DFT results

Within r2SCAN+rVV10, Na3PrAc2Te6 (C2/m) is found to have a me* (DOS) of 1.0 m_e, a Nc at 300 K of 2.6e+19 per cm³, an energy offset of the second conduction band from the first of 0.34 eV, a mh of 0.92 m_e, a hole density-of-states effective mass of 2.2 m_e and an effective DOS Nv (T = 300 K) of 8.1e+19 per cm³. ordered K0.5Na0.5AgSe (P-3m1) was studied in r2SCAN+rVV10, where its me* (DOS) equals 0.11 m_e, its Nc at 300 K equals 9e+17 per cm³, its energy offset of the second conduction band from the first equals 0.88 eV, its mh equals 0.44 m_e, its hole density-of-states effective mass equals 1.0 m_e and its effective DOS Nv (T = 300 K) equals 2.7e+19 per cm³. Rb3PbMn2F9 (P-3m1) was studied in r2SCAN+U, where its me* (DOS) equals 2.8 m_e, its Nc at 300 K equals 1.2e+20 per cm³, its energy difference from the first conduction band to the next with the same spin equals 0.34 eV, its mh equals 4.6 m_e, its hole density-of-states effective mass equals 6.4 m_e and its effective DOS Nv (T = 300 K) equals 4e+20 per cm³. C16H22Ce2O14P4 (P-1) was studied in r2SCAN+rVV10, where its me* (DOS) equals 16 m_e, its Nc at 300 K equals 1.6e+21 per cm³, its energy difference from the first conduction band to the next with the same spin equals 0.04 eV, its separation between Ec↑ and Ec↓ equals 0.40 eV, its hole density-of-states effective mass equals 23 m_e and its effective DOS Nv (T = 300 K) equals 2.7e+21 per cm³. Within r²SCAN, BaGa2SiS6 (P1) is found to have a me* (DOS) of 0.54 m_e, a Nc at 300 K of 1e+19 per cm³, an energy offset of the second conduction band from the first of 0.39 eV, a mh of 2.1 m_e, a hole density-of-states effective mass of 4.4 m_e and an effective DOS Nv (T = 300 K) of 2.3e+20 per cm³. Cs4NpO5 (I4) was studied in r2SCAN+rVV10, where its me* (DOS) equals 24 m_e, its Nc at 300 K equals 2.9e+21 per cm³, its energy difference from the first conduction band to the next with the same spin equals 0.42 eV, its hole density-of-states effective mass equals 27 m_e, its effective DOS Nv (T = 300 K) equals 3.5e+21 per cm³ and its spacing between the uppermost valence band and the next one of like spin equals 0.58 eV. Within r²SCAN, TlV3O8 (P21/m) is found to have a me* (DOS) of 3.6 m_e, a Nc at 300 K of 1.7e+20 per cm³, an energy offset of the second conduction band from the first of 0.36 eV, a mh of 1.9 m_e, a hole density-of-states effective mass of 2.2 m_e and an effective DOS Nv (T = 300 K) of 8e+19 per cm³. Within r2SCAN+rVV10, K3PmSm2Se6 (C2/m) is found to have a me* (DOS) of 1.3 m_e, a Nc at 300 K of 3.8e+19 per cm³, an energy offset of the second conduction band from the first of 0.37 eV, a mh of 0.72 m_e, a hole density-of-states effective mass of 1.4 m_e and an effective DOS Nv (T = 300 K) of 4e+19 per cm³.